DFT results

| Crystal | System | Theory | Remark | Energy of the heaped or upright form less the flat-lying form [eV] |
|---|---|---|---|---|
| W_2 on clean Si(100)-p(2×2) with buckled dimers | no reaction with the surface | r²SCAN+rVV10 | this method missed its lab check; may include a change of the surface itself; an atom lies within the surface; rests on an intact structure that is metastable against reacting with the surface | 1.53 |
| Ni_2/α-cristobalite SiO2(101), F coverage 4.9 per nm² | no reaction with the surface | r²SCAN+rVV10 | this method missed its lab check; rests on an intact structure that is metastable against reacting with the surface; the flat form isn't level | 0.28 |
| Rh5 cluster adsorbed on clean alpha-Al2O3(0001) | no reaction with the surface | PBEsol | the same calculation in r2SCAN+rVV10 missed its lab check; the flat form isn't level | 0.26 |
| Ir5 cluster adsorbed on clean ZrN(100) | no reaction with the surface | RPBE | the same calculation in r2SCAN+rVV10 missed its lab check; the program warned about an electronic state; the flat form isn't level | -1.30 |